{"formula": "tetragonal SrAu₂S₂", "sg": "I4₁/amd, tetragonal", "xc": "r2SCAN+rVV10", "absolute value of the nuclear quadrupole coupling constant of sulfur [MHz]": 14.4, "S NQR frequency ν_NQR (highest line) [MHz]": 7.21}
{"formula": "orthorhombic CaAu₂GeSe₄", "sg": "I222, orthorhombic", "xc": "r2SCAN+rVV10", "absolute value of the nuclear quadrupole coupling constant of germanium [MHz]": 2.48, "Ge NQR frequency ν_NQR (highest line) [MHz]": 0.397, "Vzz(Se) [×10²¹ V/m²]": -28.7, "asymmetry parameter η of the Se EFG tensor": 0.91}
{"formula": "trigonal CsYMnCl₆", "sg": "P312, trigonal", "xc": "r2SCAN+U+rVV10", "absolute value of the nuclear quadrupole coupling constant of chlorine [MHz]": 8.82, "Cl NQR frequency ν_NQR (highest line) [MHz]": 4.67}
{"formula": "hexagonal La₃CoWO₆S₃", "sg": "P6₃/m, hexagonal", "xc": "r²SCAN", "absolute value of the nuclear quadrupole coupling constant of cobalt [MHz]": 20.4, "Co NQR frequency ν_NQR (highest line) [MHz]": 4.37, "Vzz(W) [×10²¹ V/m²]": -48.8, "asymmetry parameter η of the W EFG tensor": 0.00, "Vzz(O) [×10²¹ V/m²]": 3.70, "asymmetry parameter η of the O EFG tensor": 0.92}
{"formula": "monoclinic RuBiSb", "sg": "P2₁/c, monoclinic", "xc": "r²SCAN", "absolute value of the nuclear quadrupole coupling constant of bismuth [MHz]": 583, "Bi NQR frequency ν_NQR (highest line) [MHz]": 91.7, "Vzz(Sb) [×10²¹ V/m²]": -25.2, "asymmetry parameter η of the Sb EFG tensor": 0.39, "absolute value of the nuclear quadrupole coupling constant of antimony [MHz]": 331, "Sb NQR frequency ν_NQR (highest line) [MHz]": 96.5}
{"formula": "trigonal Ca₇LaN₃", "sg": "P3m1, trigonal", "xc": "r2SCAN+rVV10", "absolute value of the nuclear quadrupole coupling constant of nitrogen [MHz]": 0.557, "N NQR frequency ν_NQR (highest line) [MHz]": 0.428}
{"formula": "K2NaOI", "sg": "P4/mmm", "xc": "r2SCAN+rVV10", "absolute value of the nuclear quadrupole coupling constant of sodium [MHz]": 12.5, "Na NQR frequency ν_NQR (highest line) [MHz]": 6.23, "Vzz(O) [×10²¹ V/m²]": 2.86, "asymmetry parameter η of the O EFG tensor": 0.00, "absolute value of the nuclear quadrupole coupling constant of oxygen [MHz]": 1.77, "O NQR frequency ν_NQR (highest line) [MHz]": 0.532}
{"formula": "triclinic CaZnFe(AsO₄)₂(O₂)", "sg": "P-1, triclinic", "xc": "r2SCAN+U", "absolute value of the nuclear quadrupole coupling constant of zinc [MHz]": 26.9, "Zn NQR frequency ν_NQR (highest line) [MHz]": 7.14, "Vzz(Fe) [×10²¹ V/m²]": 9.73, "asymmetry parameter η of the Fe EFG tensor": 0.52, "Vzz(As) [×10²¹ V/m²]": -9.78, "asymmetry parameter η of the As EFG tensor": 0.84}